Simulation summary

| Compound | Space group | Functional | Result |
|---|---|---|---|
| Sr5Ba | C2/m | r²SCAN | resistivity times mean free path along worst axis 631 ×10⁻¹⁶ Ω m²; spin polarisation of current 78 % |
| Sr5Ni4Zn | C2/m | r²SCAN | resistivity times mean free path along worst axis 50.2 ×10⁻¹⁶ Ω m² |